Computed values

Calculations on MoO2Cl2 adsorbed on a full inhibitor layer of (diethylamino)trimethylsilane (bound by SiMe3(NEt2) + H* → SiC3H9* + C4H11N; 2.7 per nm²), less one molecule per cell, on amorphous Al2O3 with 7.2 OH per nm² (1.11 nm² cell) with r2SCAN+rVV10 (remark: one patch of a glass that a learned potential made; the slab has a lower form) yield a shortest distance from the molecule's Mo to the surface's O of 2.24 Å, a shortest distance from the molecule's O to the surface's Al of 2.00 Å, a height of the precursor's Mo above the undisturbed layer's top heavy atom of -1.5 Å and a net Bader charge of the adsorbed molecule of -0.22 e.
With r2SCAN+rVV10, we obtain for MoF6 adsorbed on a-Si2N2O with NH2, OH and NH surface densities of 1.7, 3.4 and 3.4 nm⁻² (1.18 nm² supercell) (remark: includes a surface proton's move; one patch of a glass that a learned potential made; the slab has a lower form) a shortest distance from the molecule's Mo to the surface's O of 1.83 Å, a shortest distance from the molecule's F to the surface's H of 1.54 Å, an elongation of the molecule's most stretched Mo-F bond on adsorption of 10 % and a net Bader charge of the adsorbed molecule of -0.54 e.
With r2SCAN+rVV10, we obtain for bis(acetylacetonato)dioxomolybdenum adsorbed on monoclinic ZrO2(-111), hydroxylated (4.5 bridging OH per nm²) (1.33 nm² supercell) (remark: includes a rearrangement of the surface) a shortest distance from the molecule's Mo to the surface's O of 1.99 Å, a shortest distance from the molecule's O to the surface's Zr of 2.28 Å, a shortest distance from the molecule's O to the surface's H of 1.82 Å and a net Bader charge of the adsorbed molecule of -0.22 e.
Calculations on MoOCl4 adsorbed on (0001)-oriented Ru with a (2×2) superstructure of hcp-bound O (one O per four surface Ru atoms) (1.01 nm² supercell) with r2SCAN+rVV10 yield a shortest distance from the molecule's Mo to the surface's O of 2.06 Å, a shortest distance from the molecule's Mo to the surface's Ru of 2.78 Å, a shortest distance from the molecule's Cl to the surface's Ru of 2.44 Å, an elongation of the molecule's most stretched Mo-Cl bond on adsorption of 16 % and a net Bader charge of the adsorbed molecule of -0.66 e.
Calculations on MoO2Cl2 adsorbed on a full inhibitor layer of acetic acid (bound by AcOH + OH* → C2H3O2* + H2O; 3.4 per nm²), less one molecule per cell, on a-SiO2 with an OH site density of 4.1 sites/nm² (1.45 nm² supercell) with r2SCAN+rVV10 (remark: one patch of a glass that a learned potential made; the slab has a lower form) yield a shortest distance from the molecule's Mo to the surface's O of 2.43 Å, a height of the precursor's Mo above the undisturbed layer's top heavy atom of -1.4 Å and a net Bader charge of the adsorbed molecule of -0.03 e.
Calculations on MoO2Cl2 adsorbed on a full inhibitor layer of aniline (bound by aniline + OH* → C6H6N* + H2O; 3.9 per nm²), less one molecule per cell, on a-Ta2O5 with an OH site density of 4.7 sites/nm² (1.27 nm² supercell) with r2SCAN+rVV10 (remark: one patch of a glass that a learned potential made; the slab has a lower form) yield a shortest distance from the molecule's Mo to the surface's O of 2.34 Å, a height of the precursor's Mo above the undisturbed layer's top heavy atom of -0.6 Å and a net Bader charge of the adsorbed molecule of -0.11 e.
With r2SCAN+rVV10, we obtain for MoOCl4 adsorbed on Cu2O(100) surface bearing 5.6 bridging OH groups per nm², representing the native oxide of copper (1.43 nm² supercell) (remark: an electron probably moves on adsorption) a shortest distance from the molecule's Mo to the surface's O of 2.37 Å, a shortest distance from the molecule's Cl to the surface's H of 2.27 Å, an elongation of the molecule's most stretched Mo-Cl bond on adsorption of 6 % and a net Bader charge of the adsorbed molecule of -0.87 e.
With r2SCAN+rVV10, we obtain for MoF6 adsorbed on a-MoO3 with 4.1 OH/nm² (Mo native oxide model) (1.46 nm² supercell) (remark: one patch of a glass that a learned potential made) a shortest distance from the molecule's Mo to the surface's O of 2.14 Å, a shortest distance from the molecule's F to the surface's H of 1.75 Å, an elongation of the molecule's most stretched Mo-F bond on adsorption of 7 % and a net Bader charge of the adsorbed molecule of -0.16 e.